Relaxed structures from a DFT study of SiH3Cl adsorbed on Ni/Si-terminated NiSi(111) precovered with 1.9 dmap per nm²

They can include metastable forms and reference structures, such as a clean host or a free molecule. Learned potentials proposed many of the starting structures, and made any amorphous part.

A slab (C15ClH39N3Ni56O3Si65), relaxed in rev-vdW-DF2 with the first 68 atoms held:
182
Lattice="12.7812 0 0 -2.3901 12.0786 0 0 0 27.5" pbc="T T F"
Si 12.391 1.375 6
Si 5.402 4.395 6
Si 11.195 7.415 6
Si 4.207 10.434 6
Ni 7.761 0.351 6.214
Ni 0.773 3.371 6.214
Ni 6.566 6.391 6.214
Ni -0.422 9.41 6.214
Si 2.795 2.331 6.349
Si 8.588 5.351 6.349
Si 1.6 8.37 6.349
Si 7.393 11.39 6.349
Si 8.068 2.721 6.425
Si 1.08 5.741 6.425
Si 6.873 8.76 6.425
Si -0.115 11.78 6.425
Ni 10.09 1.681 6.56
Ni 3.102 4.701 6.56
Ni 8.895 7.721 6.56
Ni 1.907 10.74 6.56
Si 5.46 0.657 6.774
Si 11.253 3.677 6.774
Si 4.265 6.697 6.774
Si 10.058 9.716 6.774
Ni 4.741 2.824 7.511
Ni 10.534 5.844 7.511
Ni 3.546 8.863 7.511
Ni 9.339 11.883 7.511
Ni 1.213 1.257 7.78
Ni 7.007 4.277 7.78
Ni 0.018 7.296 7.78
Ni 5.811 10.316 7.78
Si 7.483 0.404 8.517
Si 0.494 3.424 8.517
Si 6.288 6.443 8.517
Si -0.701 9.463 8.517
Ni 8.646 2.4 8.731
Ni 1.658 5.42 8.731
Ni 7.451 8.439 8.731
Ni 0.463 11.459 8.731
Si 10.668 1.36 8.866
Si 3.16 1.75 8.942
Si 3.68 4.379 8.866
Si 8.953 4.77 8.942
Si 9.473 7.399 8.866
Si 1.965 7.789 8.942
Si 2.485 10.419 8.866
Si 7.758 10.809 8.942
Ni 5.182 0.71 9.077
Ni 10.975 3.73 9.077
Ni 3.987 6.749 9.077
Ni 9.78 9.769 9.077
Si 6.345 2.706 9.291
Si -0.643 5.725 9.291
Si 5.15 8.745 9.291
Si -1.838 11.765 9.291
Ni -0.167 1.853 10.028
Ni 5.627 4.873 10.028
Ni -1.362 7.892 10.028
Ni 4.432 10.912 10.028
Ni 9.087 0.286 10.296
Ni 2.099 3.305 10.296
Ni 7.892 6.325 10.296
Ni 0.903 9.345 10.296
Si 8.368 2.453 11.033
Si 1.38 5.472 11.033
Si 7.173 8.492 11.033
Si 0.185 11.512 11.033
Ni 3.735 1.423 11.215
Ni 9.524 4.471 11.25
Ni 2.535 7.487 11.253
Ni 8.327 10.52 11.265
Si 5.763 0.375 11.436
Si 11.015 0.82 11.423
Si 11.548 3.416 11.41
Si 4.037 3.803 11.449
Si 4.566 6.417 11.413
Si 10.356 9.43 11.421
Si 2.841 9.863 11.446
Ni 6.056 2.726 11.544
Si 9.825 6.834 11.494
Ni 4.852 8.767 11.541
Ni -2.14 11.794 11.549
Ni -0.944 5.763 11.556
Si 1.46 1.712 11.831
Si 7.239 4.732 11.751
Si 0.241 7.754 11.751
Si 6.026 10.784 11.763
Ni -0.462 9.959 12.579
Ni 0.671 3.907 12.688
Ni 6.428 6.972 12.717
Ni 7.612 0.938 12.779
Ni 2.964 5.37 12.832
Ni 9.963 2.362 12.868
Ni 8.738 8.391 12.874
Ni 1.773 11.39 12.887
Ni 11.513 0.416 13.61
Si 3.462 1.41 13.577
Ni 4.562 3.478 13.645
Si 9.176 4.409 13.639
Si 2.198 7.392 13.617
Ni 3.376 9.467 13.641
Si 7.959 10.449 13.629
Ni 10.35 6.488 13.737
Si -0.33 5.582 13.843
Si 5.453 8.651 13.825
Si 6.583 2.591 13.864
Ni 6.857 4.762 13.926
Ni -0.131 7.77 13.94
Si -1.732 11.405 13.887
Si 11.913 2.7 14.017
Si 10.7 8.902 13.966
Ni 5.675 10.826 13.954
Ni 1.143 1.585 14.079
Si 4.811 5.754 14.108
Si 3.622 11.769 14.127
Si 9.372 0.644 14.288
Si 2.374 3.694 14.313
Si 8.123 6.636 14.272
Si 1.205 9.606 14.269
O 11.827 3.327 15.59
H 1.02 1.535 15.727
O 4.55 6.246 15.718
O 5.849 0.121 15.76
H 3.819 0.191 16.113
H 9.861 3.509 16.093
H 8.117 9.128 16.096
N 9.359 0.978 16.342
H 8.134 2.721 16.262
H 6.146 5.086 16.339
N 7.895 7.043 16.346
H 11.474 1.041 16.445
Si 1.822 2.708 16.446
H 6.035 8.045 16.384
H 9.642 8.238 16.361
H -0.962 9.617 16.448
N 1.147 9.681 16.356
C 10.796 3.107 16.535
H 0.443 7.677 16.454
H 2.223 7.845 16.509
H -0.283 11.269 16.524
H 7.273 1.2 16.58
H 3.214 9.959 16.613
H 6.012 11.174 16.576
C 2.358 11.943 16.623
H 9.636 5.911 16.682
C 5.553 5.96 16.691
C 8.589 8.317 16.664
H 7.803 11.155 16.729
C 8.182 1.767 16.799
H 3.233 2.388 16.781
C 10.624 1.61 16.851
H 8.117 4.994 16.857
C 6.49 7.168 16.874
C 1.272 8.278 16.852
C -0.146 10.232 16.851
C 2.286 10.443 16.957
C 6.888 11.71 16.972
C 8.607 5.954 17.059
H 1.194 3.848 17.161
H 11.418 4.917 17.547
H 5.118 1.734 17.646
H 8.524 8.514 17.749
C 11.144 3.884 17.802
H 4.166 4.743 17.81
C 4.94 0.679 17.896
H 10.624 1.46 17.944
H 8.27 1.944 17.886
C 4.846 5.588 17.987
H 6.598 7.396 17.951
H 1.239 8.291 17.954
H -0.158 10.209 17.953
H 2.201 10.307 18.05
H 8.605 6.159 18.143
H 6.806 11.829 18.066
Cl 1.101 1.266 18.287
H 11.994 3.412 18.315
H 4.251 6.438 18.358
H 5.802 0.299 18.469
H 4.036 0.623 18.521
H 10.283 3.896 18.491
H 5.572 5.304 18.766

A slab (C15ClH39N3Ni56O3Si65), relaxed in rev-vdW-DF2 with the first 68 atoms held:
182
Lattice="12.7812 0 0 -2.3901 12.0786 0 0 0 27.5" pbc="T T F"
Si 12.391 1.375 6
Si 5.402 4.395 6
Si 11.195 7.415 6
Si 4.207 10.434 6
Ni 7.761 0.351 6.214
Ni 0.773 3.371 6.214
Ni 6.566 6.391 6.214
Ni -0.422 9.41 6.214
Si 2.795 2.331 6.349
Si 8.588 5.351 6.349
Si 1.6 8.37 6.349
Si 7.393 11.39 6.349
Si 8.068 2.721 6.425
Si 1.08 5.741 6.425
Si 6.873 8.76 6.425
Si -0.115 11.78 6.425
Ni 10.09 1.681 6.56
Ni 3.102 4.701 6.56
Ni 8.895 7.721 6.56
Ni 1.907 10.74 6.56
Si 5.46 0.657 6.774
Si 11.253 3.677 6.774
Si 4.265 6.697 6.774
Si 10.058 9.716 6.774
Ni 4.741 2.824 7.511
Ni 10.534 5.844 7.511
Ni 3.546 8.863 7.511
Ni 9.339 11.883 7.511
Ni 1.213 1.257 7.78
Ni 7.007 4.277 7.78
Ni 0.018 7.296 7.78
Ni 5.811 10.316 7.78
Si 7.483 0.404 8.517
Si 0.494 3.424 8.517
Si 6.288 6.443 8.517
Si -0.701 9.463 8.517
Ni 8.646 2.4 8.731
Ni 1.658 5.42 8.731
Ni 7.451 8.439 8.731
Ni 0.463 11.459 8.731
Si 10.668 1.36 8.866
Si 3.16 1.75 8.942
Si 3.68 4.379 8.866
Si 8.953 4.77 8.942
Si 9.473 7.399 8.866
Si 1.965 7.789 8.942
Si 2.485 10.419 8.866
Si 7.758 10.809 8.942
Ni 5.182 0.71 9.077
Ni 10.975 3.73 9.077
Ni 3.987 6.749 9.077
Ni 9.78 9.769 9.077
Si 6.345 2.706 9.291
Si -0.643 5.725 9.291
Si 5.15 8.745 9.291
Si -1.838 11.765 9.291
Ni -0.167 1.853 10.028
Ni 5.627 4.873 10.028
Ni -1.362 7.892 10.028
Ni 4.432 10.912 10.028
Ni 9.087 0.286 10.296
Ni 2.099 3.305 10.296
Ni 7.892 6.325 10.296
Ni 0.903 9.345 10.296
Si 8.368 2.453 11.033
Si 1.38 5.472 11.033
Si 7.173 8.492 11.033
Si 0.185 11.512 11.033
Ni 3.728 1.426 11.218
Ni 9.519 4.469 11.274
Ni 2.54 7.494 11.254
Ni 8.335 10.515 11.263
Si 5.761 0.385 11.422
Si 11.029 0.804 11.433
Si 11.542 3.4 11.412
Si 4.583 6.425 11.409
Si 10.349 9.421 11.44
Si 2.83 9.879 11.435
Ni 6.045 2.729 11.534
Si 4.031 3.8 11.478
Ni -0.937 5.745 11.549
Si 9.829 6.832 11.459
Ni -2.143 11.767 11.526
Ni 4.856 8.796 11.566
Si 0.243 7.753 11.746
Si 6.051 10.779 11.748
Si 1.452 1.713 11.841
Si 7.218 4.737 11.763
Ni 6.515 6.963 12.596
Ni 0.677 3.916 12.681
Ni 7.63 0.902 12.763
Ni 2.959 5.399 12.815
Ni -0.566 9.97 12.754
Ni 9.954 2.32 12.87
Ni 8.757 8.357 12.886
Ni 1.772 11.426 12.878
Ni 11.524 0.385 13.633
Si 3.498 1.47 13.582
Si 9.153 4.355 13.646
Si 2.171 7.421 13.621
Ni 3.318 9.484 13.628
Si 7.98 10.399 13.645
Ni 4.585 3.548 13.696
Ni 10.361 6.4 13.669
Si 6.612 2.603 13.814
Si -0.311 5.577 13.846
Si -1.575 11.654 13.788
Ni -0.123 7.759 13.926
Si 5.246 8.419 13.903
Ni 5.676 10.653 13.92
Si 11.895 2.704 14.009
Ni 6.843 4.788 13.957
Si 4.882 5.917 14.005
Ni 1.19 1.745 14.11
Si 10.618 8.704 14.107
Si 3.684 11.754 14.068
Si 9.35 0.563 14.275
Si 2.396 3.782 14.332
Si 8.166 6.612 14.267
Si 1.172 9.664 14.278
O 11.825 3.296 15.599
O 5.992 0.152 15.697
H 1.088 1.6 15.744
O 10.444 9.146 15.735
H 3.986 0.29 16.047
H 9.848 3.46 15.997
H 8.433 9.363 16.04
H 8.148 2.795 16.15
N 9.279 0.994 16.321
H 6.656 8.566 16.336
N 1.13 9.874 16.337
H 11.401 0.998 16.382
N 7.947 6.863 16.386
H 5.839 6.988 16.446
H 3.236 9.963 16.438
H -0.076 11.645 16.354
Si 1.806 2.812 16.485
C 10.76 3.08 16.5
H 7.016 4.965 16.529
H 0.144 8 16.513
H 7.219 1.345 16.555
H 1.929 7.923 16.618
C 9.33 9.006 16.59
H -0.947 10.116 16.578
H 5.774 11.298 16.632
C 2.504 12.004 16.564
C 8.153 1.874 16.739
H 8.799 4.962 16.712
H 10.026 6.963 16.666
H 7.555 11.115 16.742
C 10.574 1.581 16.816
C 6.704 7.57 16.792
C -0.038 10.66 16.829
H 3.212 2.504 16.853
C 1.04 8.5 16.908
C 2.377 10.501 16.869
C 7.878 5.495 16.962
C 9.138 7.532 16.984
C 6.705 11.757 16.992
H 1.159 3.982 17.133
H 11.222 4.943 17.49
H 5.23 1.794 17.609
H 9.78 10.909 17.565
C 5.077 0.732 17.844
H 8.261 2.106 17.814
C 11.027 3.894 17.76
C 9.555 9.866 17.832
H 10.592 1.424 17.908
H 6.678 7.652 17.894
H 0.047 10.797 17.919
H 0.981 8.576 18.007
H 2.364 10.336 17.962
H 7.774 5.569 18.059
H 9.037 7.44 18.082
H 6.663 11.911 18.084
Cl 1.009 1.439 18.315
H 11.903 3.495 18.291
H 5.94 0.362 18.422
H 10.16 3.853 18.439
H 10.401 9.478 18.419
H 4.173 0.653 18.467
H 8.663 9.847 18.477

A slab (C15ClH39N3Ni56O3Si65), relaxed in rev-vdW-DF2 with the first 68 atoms held:
182
Lattice="12.7812 0 0 -2.3901 12.0786 0 0 0 27.5" pbc="T T F"
Si 12.391 1.375 6
Si 5.402 4.395 6
Si 11.195 7.415 6
Si 4.207 10.434 6
Ni 7.761 0.351 6.214
Ni 0.773 3.371 6.214
Ni 6.566 6.391 6.214
Ni -0.422 9.41 6.214
Si 2.795 2.331 6.349
Si 8.588 5.351 6.349
Si 1.6 8.37 6.349
Si 7.393 11.39 6.349
Si 8.068 2.721 6.425
Si 1.08 5.741 6.425
Si 6.873 8.76 6.425
Si -0.115 11.78 6.425
Ni 10.09 1.681 6.56
Ni 3.102 4.701 6.56
Ni 8.895 7.721 6.56
Ni 1.907 10.74 6.56
Si 5.46 0.657 6.774
Si 11.253 3.677 6.774
Si 4.265 6.697 6.774
Si 10.058 9.716 6.774
Ni 4.741 2.824 7.511
Ni 10.534 5.844 7.511
Ni 3.546 8.863 7.511
Ni 9.339 11.883 7.511
Ni 1.213 1.257 7.78
Ni 7.007 4.277 7.78
Ni 0.018 7.296 7.78
Ni 5.811 10.316 7.78
Si 7.483 0.404 8.517
Si 0.494 3.424 8.517
Si 6.288 6.443 8.517
Si -0.701 9.463 8.517
Ni 8.646 2.4 8.731
Ni 1.658 5.42 8.731
Ni 7.451 8.439 8.731
Ni 0.463 11.459 8.731
Si 10.668 1.36 8.866
Si 3.16 1.75 8.942
Si 3.68 4.379 8.866
Si 8.953 4.77 8.942
Si 9.473 7.399 8.866
Si 1.965 7.789 8.942
Si 2.485 10.419 8.866
Si 7.758 10.809 8.942
Ni 5.182 0.71 9.077
Ni 10.975 3.73 9.077
Ni 3.987 6.749 9.077
Ni 9.78 9.769 9.077
Si 6.345 2.706 9.291
Si -0.643 5.725 9.291
Si 5.15 8.745 9.291
Si -1.838 11.765 9.291
Ni -0.167 1.853 10.028
Ni 5.627 4.873 10.028
Ni -1.362 7.892 10.028
Ni 4.432 10.912 10.028
Ni 9.087 0.286 10.296
Ni 2.099 3.305 10.296
Ni 7.892 6.325 10.296
Ni 0.903 9.345 10.296
Si 8.368 2.453 11.033
Si 1.38 5.472 11.033
Si 7.173 8.492 11.033
Si 0.185 11.512 11.033
Ni 3.73 1.45 11.243
Ni 8.337 10.477 11.196
Ni 9.522 4.467 11.253
Ni 2.54 7.492 11.256
Si 5.752 0.393 11.413
Si 11.534 3.382 11.429
Si 4.574 6.418 11.421
Si 9.833 6.835 11.445
Si 10.365 9.436 11.425
Si 2.84 9.869 11.427
Si 11.015 0.776 11.487
Si 4.034 3.818 11.484
Ni -0.94 5.74 11.544
Ni -2.132 11.789 11.545
Ni 6.044 2.747 11.56
Ni 4.871 8.791 11.572
Si 1.443 1.712 11.749
Si 7.231 4.738 11.766
Si 0.241 7.755 11.757
Si 6.053 10.794 11.778
Ni 6.531 6.95 12.591
Ni 7.625 0.894 12.699
Ni 0.626 3.944 12.721
Ni -0.561 9.999 12.761
Ni 9.933 2.312 12.881
Ni 2.952 5.372 12.869
Ni 8.769 8.37 12.869
Ni 1.784 11.42 12.856
Si 3.399 1.395 13.618
Si 9.196 4.367 13.625
Si 2.179 7.419 13.623
Ni 3.35 9.475 13.608
Si 8.018 10.436 13.562
Ni 11.53 0.436 13.705
Ni 4.552 3.49 13.728
Ni 10.373 6.467 13.652
Si -0.347 5.621 13.834
Ni 1.065 1.742 13.925
Si 6.613 2.548 13.866
Ni -0.111 7.797 13.945
Si 5.287 8.406 13.931
Si -1.588 11.656 13.855
Ni 6.865 4.75 13.962
Si 4.916 5.897 13.973
Ni 5.677 10.649 13.956
Si 11.793 2.728 14.124
Si 10.641 8.782 14.082
Si 3.676 11.741 14.132
Si 1.212 9.668 14.247
Si 9.316 0.492 14.323
Si 2.337 3.61 14.26
Si 8.203 6.59 14.255
O 5.668 0.104 15.734
O 11.569 3.238 15.741
O 10.44 9.363 15.685
H 8.383 9.245 15.798
H 2.459 6.041 16.146
H 3.29 9.353 16.2
H 0.882 12.026 16.218
H 0.361 2.042 16.344
N 2.162 3.957 16.352
H 0.329 5.004 16.404
H 3.949 5.087 16.386
N 8.207 6.765 16.387
C 9.273 9.094 16.448
N 1.277 9.956 16.351
H -0.561 10.982 16.431
H 7.654 4.728 16.521
H 9.417 5.022 16.529
H 6.108 6.571 16.495
H 6.696 8.255 16.529
H 3.86 2.73 16.619
H 10.248 7.172 16.604
H -0.361 8.628 16.572
C -0.207 2.929 16.701
C 2.9 5.198 16.695
H 1.256 7.867 16.711
H 5.356 10.577 16.704
C 0.481 11.147 16.737
H 2.3 1.89 16.808
C 2.697 10.026 16.845
C 0.763 4.113 16.888
C 8.448 5.389 16.899
C 6.891 7.235 16.887
C 9.299 7.63 16.925
C 3.357 11.408 16.919
C 2.841 2.818 17.024
C 0.657 8.751 16.965
H 6.27 2.557 17.065
H 9.205 11.119 17.173
H 7.71 0.112 17.417
C 4.797 11.222 17.401
C 9.21 10.1 17.588
H 2.813 12.001 17.68
H 11.162 1.748 17.822
H 2.85 5.371 17.784
H 0.524 11.29 17.832
H 2.706 9.622 17.874
C 11.868 2.571 18.004
H 0.881 4.331 17.967
H 8.443 5.412 18.003
H 6.885 7.211 17.991
H 9.238 7.574 18.029
H 2.872 3 18.112
H 0.629 8.881 18.062
H 8.294 9.958 18.184
H 10.081 9.99 18.255
H 11.3 3.436 18.384
H 4.823 10.782 18.412
Si 6.604 2.653 18.511
H 8.07 2.773 18.734
H -0.19 2.26 18.774
H 6.058 1.51 19.291
Cl 5.702 4.37 19.284

A slab (C15ClH39N3Ni56O3Si65), relaxed in rev-vdW-DF2 with the first 68 atoms held:
182
Lattice="12.7812 0 0 -2.3901 12.0786 0 0 0 30" pbc="T T F"
Si 12.391 1.375 6
Si 5.402 4.395 6
Si 11.195 7.415 6
Si 4.207 10.434 6
Ni 7.761 0.351 6.214
Ni 0.773 3.371 6.214
Ni 6.566 6.391 6.214
Ni -0.422 9.41 6.214
Si 2.795 2.331 6.349
Si 8.588 5.351 6.349
Si 1.6 8.37 6.349
Si 7.393 11.39 6.349
Si 8.068 2.721 6.425
Si 1.08 5.741 6.425
Si 6.873 8.76 6.425
Si -0.115 11.78 6.425
Ni 10.09 1.681 6.56
Ni 3.102 4.701 6.56
Ni 8.895 7.721 6.56
Ni 1.907 10.74 6.56
Si 5.46 0.657 6.774
Si 11.253 3.677 6.774
Si 4.265 6.697 6.774
Si 10.058 9.716 6.774
Ni 4.741 2.824 7.511
Ni 10.534 5.844 7.511
Ni 3.546 8.863 7.511
Ni 9.339 11.883 7.511
Ni 1.213 1.257 7.78
Ni 7.007 4.277 7.78
Ni 0.018 7.296 7.78
Ni 5.811 10.316 7.78
Si 7.483 0.404 8.517
Si 0.494 3.424 8.517
Si 6.288 6.443 8.517
Si -0.701 9.463 8.517
Ni 8.646 2.4 8.731
Ni 1.658 5.42 8.731
Ni 7.451 8.439 8.731
Ni 0.463 11.459 8.731
Si 10.668 1.36 8.866
Si 3.16 1.75 8.942
Si 3.68 4.379 8.866
Si 8.953 4.77 8.942
Si 9.473 7.399 8.866
Si 1.965 7.789 8.942
Si 2.485 10.419 8.866
Si 7.758 10.809 8.942
Ni 5.182 0.71 9.077
Ni 10.975 3.73 9.077
Ni 3.987 6.749 9.077
Ni 9.78 9.769 9.077
Si 6.345 2.706 9.291
Si -0.643 5.725 9.291
Si 5.15 8.745 9.291
Si -1.838 11.765 9.291
Ni -0.167 1.853 10.028
Ni 5.627 4.873 10.028
Ni -1.362 7.892 10.028
Ni 4.432 10.912 10.028
Ni 9.087 0.286 10.296
Ni 2.099 3.305 10.296
Ni 7.892 6.325 10.296
Ni 0.903 9.345 10.296
Si 8.368 2.453 11.033
Si 1.38 5.472 11.033
Si 7.173 8.492 11.033
Si 0.185 11.512 11.033
Ni 3.73 1.451 11.241
Ni 8.337 10.477 11.199
Ni 9.522 4.468 11.255
Ni 2.539 7.491 11.256
Si 5.751 0.391 11.413
Si 11.535 3.382 11.428
Si 4.573 6.419 11.419
Si 9.833 6.835 11.447
Si 10.365 9.434 11.427
Si 2.841 9.867 11.428
Si 11.016 0.776 11.485
Si 4.034 3.819 11.481
Ni -0.94 5.74 11.547
Ni -2.132 11.788 11.546
Ni 6.044 2.747 11.558
Ni 4.871 8.791 11.573
Si 1.443 1.711 11.746
Si 7.231 4.737 11.764
Si 0.241 7.756 11.759
Si 6.053 10.793 11.78
Ni 6.53 6.95 12.591
Ni 7.624 0.894 12.697
Ni 0.625 3.943 12.724
Ni -0.562 9.997 12.765
Ni 9.932 2.311 12.881
Ni 2.952 5.372 12.868
Ni 8.77 8.367 12.874
Ni 1.783 11.416 12.851
Si 3.396 1.391 13.613
Si 9.196 4.363 13.628
Si 2.182 7.421 13.625
Ni 3.351 9.478 13.613
Si 8.018 10.431 13.566
Ni 11.528 0.434 13.703
Ni 4.554 3.485 13.721
Ni 10.37 6.463 13.657
Si -0.348 5.62 13.838
Ni 1.063 1.738 13.921
Si 6.617 2.547 13.864
Ni -0.108 7.796 13.949
Si 5.287 8.408 13.933
Si -1.595 11.65 13.858
Ni 6.861 4.747 13.959
Si 4.914 5.897 13.971
Ni 5.675 10.651 13.961
Si 11.79 2.727 14.123
Si 10.641 8.777 14.091
Si 3.673 11.745 14.131
Si 9.315 0.488 14.316
Si 2.343 3.605 14.252
Si 8.198 6.581 14.253
Si 1.216 9.67 14.253
O 5.64 0.152 15.709
O 11.577 3.219 15.749
O 10.442 9.331 15.703
H 8.385 9.218 15.804
H 2.468 6.033 16.148
H 3.316 9.434 16.234
H 0.813 12.024 16.204
H 0.398 2.034 16.296
N 2.179 3.946 16.347
H 0.34 4.983 16.39
H 3.96 5.083 16.379
N 8.185 6.746 16.406
N 1.282 9.973 16.357
H -0.592 10.932 16.434
H 6.084 6.587 16.492
H 6.694 8.26 16.544
C 9.27 9.065 16.46
H 3.894 2.742 16.648
H 7.594 4.715 16.552
H 9.362 4.98 16.551
H 10.231 7.133 16.608
H -0.308 8.585 16.57
C -0.18 2.903 16.686
C 2.912 5.188 16.693
H 1.335 7.888 16.73
C 0.445 11.137 16.734
H 2.342 1.874 16.766
H 5.353 10.762 16.787
C 0.778 4.096 16.878
C 8.4 5.367 16.92
C 6.875 7.236 16.896
C 9.289 7.599 16.937
C 2.696 10.097 16.863
C 3.309 11.5 16.924
C 2.859 2.808 17.017
C 0.7 8.75 16.972
H 9.203 11.089 17.186
H 7.587 0.304 17.494
C 4.738 11.384 17.458
H 5.117 0.024 17.646
C 9.203 10.07 17.601
H 11.232 1.671 17.802
H 2.857 5.359 17.783
H 0.486 11.294 17.828
H 2.704 9.708 17.898
C 11.929 2.499 17.992
H 0.889 4.317 17.958
H 8.4 5.392 18.025
H 6.86 7.21 18.002
H 9.236 7.546 18.043
H 2.842 2.963 18.11
H 0.656 8.885 18.068
H 8.283 9.932 18.191
H 10.071 9.957 18.271
H 11.358 3.344 18.409
H 4.745 10.952 18.472
H -0.107 2.176 18.737
H 6.11 4.036 19.065
H 3.938 4.326 20.143
Cl 4.946 1.607 20.163
Si 5.262 3.652 20.225
H 5.931 3.985 21.509
